Crystal  Space group  Case  Functional  Remark  Result
CdSiAs2 (cadmium silicon arsenide)  P-4m2, tetragonal  In_Si defect, 1 out of 8  GGA-PBEsol  -  density of states within about 0.4 eV of the Fermi level 0.256 states/eV per atom
Cu3Sn  P63/mmc, hexagonal  -  WC  -  density of states within about 0.4 eV of the Fermi level 0.260 states/eV per atom
Ca2BiAs  P4/mmm, tetragonal  Bi_i[0] defect, calculated in a cell of 32 atoms  r2SCAN+rVV10  -  density of states within about 0.4 eV of the Fermi level 0.430 states/eV per atom
EuZnCuGa2  I212121  -  HSE  -  density of states within about 0.4 eV of the Fermi level 0.391 states/eV per atom; spin polarisation near the Fermi level 4.81 %; largest spin moment on one atom 6.931 μB
TaNb5Mo6  C2/m, monoclinic  -  HISS  -  density of states within about 0.4 eV of the Fermi level 0.620 states/eV per atom
Zr2AuC  P63/mmc, hexagonal  B_C defect, 1 out of 8  r2SCAN+rVV10  -  density of states within about 0.4 eV of the Fermi level 0.661 states/eV per atom
Pd7CuAs2  I4/mmm  Pb substituting for As, 1 in 6  AM05  -  density of states within about 0.4 eV of the Fermi level 0.488 states/eV per atom
Mg2Au2Ag  P4/mbm, tetragonal  V_Au[0] defect, calculated in a cell of 30 atoms  DFT-LDA  -  density of states within about 0.4 eV of the Fermi level 0.313 states/eV per atom
PtTa2S4Se2  -  2D sheet  r²SCAN  -  density of states within about 0.4 eV of the Fermi level 0.123 states/eV per atom
AuCuSn3  P-1  -  r²SCAN  -  density of states within about 0.4 eV of the Fermi level 0.408 states/eV per atom
ordered Ta7W0.5Mo0.5  P4/mmm, tetragonal  -  HSEsol  -  density of states within about 0.4 eV of the Fermi level 0.996 states/eV per atom
MgCu8In3  Cm, monoclinic  Cd_In defect (next to 12 Cu, 1 In and 3 Mg), 1 out of 9  vdW-DF3-opt2  -  density of states within about 0.4 eV of the Fermi level 0.363 states/eV per atom
Ti5Nb2C6N  P1, triclinic  V_Ti[0] defect (site 5 of 5), calculated in a cell of 28 atoms  mBEEF  -  density of states within about 0.4 eV of the Fermi level 0.222 states/eV per atom
TaWS3Se  Pm  neutral H interstitial, 24-atom cell  HSE06+D3(BJ)  -  density of states within about 0.4 eV of the Fermi level 0.253 states/eV per atom
YbGd2In3  P-3m1, trigonal  -  GGA-PBEsol  doubtful  density of states within about 0.4 eV of the Fermi level 2.596 states/eV per atom; spin polarisation near the Fermi level -23.62 %
Ta4Al3  P6/mmm  -  r²SCAN  -  density of states within about 0.4 eV of the Fermi level 0.699 states/eV per atom
Ta2Ru3Co3  P4mm, tetragonal  V_Co[0] defect (next to 6 Co, 2 Ru and 4 Ta), calculated in a cell of 32 atoms  MVS  -  density of states within about 0.4 eV of the Fermi level 1.143 states/eV per atom
SrAu3Ag2  P6/mmm  neutral Sr vacancy, 36-atom cell  r²SCAN  doubtful  density of states within about 0.4 eV of the Fermi level 0.324 states/eV per atom
D022 TaPd3  I4/mmm  Pb substituting for Ta, 1 in 9  SOGGA11  -  density of states within about 0.4 eV of the Fermi level 0.397 states/eV per atom
Ba3Nb2O7  I4/mmm, tetragonal  Ta_Nb defect, 1 out of 4  HSE  -  density of states within about 0.4 eV of the Fermi level 0.208 states/eV per atom
MgIn12Sn3  P4/mmm  -  r2SCAN+rVV10  -  density of states within about 0.4 eV of the Fermi level 0.422 states/eV per atom
RhAuCu4  F-43m, cubic  V_Au[0] defect, calculated in a cell of 24 atoms  r²SCAN  -  density of states within about 0.4 eV of the Fermi level 0.449 states/eV per atom
Co2Pt2Ni4SiGe3  I4mm, tetragonal  -  r²SCAN  -  density of states within about 0.4 eV of the Fermi level 0.747 states/eV per atom; energy of mixing from CoPtNi2Ge2 and CoPtNi2Si2 in the P4mm structure 2.252 meV/atom
half-Heusler MgNiSb  F-43m  Cd substituting for Mg, 25% Cd  LDA+SOC  -  density of states within about 0.4 eV of the Fermi level 0.498 states/eV per atom